Simulation summary

Compound & Symmetry & Case & Theory & Remark & Result \\
\hline
Ba₂CuGe₃ & #69 & Cu(Ge)⁰ center (site 1 of 2), 24-atom cell, from the pure elements & rev-vdW-DF2 & - & defect formation energy 1.29 eV \\
A15 Nb3Pt & Pm-3n & Mo substituting for Pt, 1 in 8 & GGA-PBEsol & - & density of states within about 0.4 eV of the Fermi energy 0.980 states/eV per atom \\
M'-yttrium tantalate & #13 & Fe(Ta) center, 1 in 4 & r²SCAN & - & total spin magnetic moment of the cell 3 μB; maximum local spin moment 2.287 μB \\
La₂CoIr₃ & #166 & - & HSE & - & density of states within about 0.4 eV of the Fermi energy 0.507 states/eV per atom; highest zone-center phonon frequency of the computed cell 204.9 1/cm \\
HfTaGaC & #164 & (10-10) facet, 13.7 Å film & r²SCAN & - & density of states within about 0.2 eV of the Fermi energy 0.404 states/eV per atom \\
BaCaAsF & - & thin (101)-oriented layer, about 8 Å thick (on the ordered crystal's own axes), with Cd for the outermost Ca & EV93 & - & E_vac − E_VBM 3.67 eV \\
Ti₈C₃N₂ & #12 & Bi(Ti) center (next to 3 C and 1 N), 1 in 16 & HISS & - & density of states within about 0.4 eV of the Fermi energy 0.374 states/eV per atom \\
TiRh₂Ge & #139 & - & HSE12 & - & calculated electronic band gap 0.00 eV \\
Y₆RhIn₂ & #189 & Inᵢ⁰ center, 27-atom cell, from the pure elements & HSE & doubtful: it includes the strain energy of another functional's geometry & defect formation energy 0.03 eV \\
Sr₄Sn₂Bi₅ & #2 & - & HISS & - & density of states within about 0.4 eV of the Fermi energy 0.383 states/eV per atom \\
CaCoF₄ & #88 & (001) facet, 10.9 Å film & HSE & - & calculated electronic band gap 5.29 eV \\
RhFeNi₂O₆ & #146 & Pb(Rh) center, 1 in 4 & r2SCAN+rVV10 & - & total spin magnetic moment of the cell 29 μB; maximum local spin moment 3.891 μB \\